Computed values

ZrTiGe (space group I4/mmm), (001) surface by PET-MAD (on structures that it relaxed, not DFT) → barrier to splitting gaseous NH3 by a learned potential, which relaxed the structures 0.43 eV, barrier to splitting adsorbed NH3 by a learned potential, which relaxed the structures 1.22 eV
InHf2TaO8 (space group C2/c) by r²SCAN → theoretical band gap 4.44 eV
LaRhGe (space group P2_13) by r²SCAN → net magnetic moment 0.00 μB per atom
AgAuCd2 (space group Fm-3m), (331) surface by GGA-PBE → surface energy 0.70 J/m²
Ca3Ni7B2 (space group R-3m), (0001) surface by RPBE → barrier to splitting gaseous N2 in RPBE 0.67 eV, barrier to splitting adsorbed N2 in RPBE 1.86 eV, transition-state energy for splitting N2 in RPBE 0.67 eV, adsorption energy of whole N2 in RPBE -1.19 eV, energy of N2's fragments side by side in RPBE 0.46 eV
chalcopyrite-type LiPN2 by r²SCAN → formation energy -0.96 eV per atom
PbFeO3 (space group R3) by r2SCAN+U → theoretical band gap 0.56 eV
Mo2ReSi6 (space group Immm) by r²SCAN → density 7.63 g/cm³, cohesive energy 5.60 eV/atom, states at Fermi level 0.25 per eV per atom